DFT results

formula; system; theory; remark; net Mo GPC at 200 °C [atoms/nm²]
thermal Mo ALD on Mo(110) with MoOF4 as precursor and AlH3(N(CH3)3) as co-reactant; doses: 10 Pa for 2 s then 100 Pa for 10 s, with 5 s purges; a mean-field microkinetic model on RPBE//rev-vdW-DF2 (worse than guessing on published processes); "this model missed its lab check; some by-products' volatility is assumed; saturation is unsure, as dense layers rebuild the surface; the cycles deposit an excess of the co-reactant's metal, off the film's composition, with solid Al2O3 favoured; the co-reactant alone keeps depositing its own metal; may be a numerical spike; the outcome rests on a by-product's vapour pressure, which is very unsure"; 5.5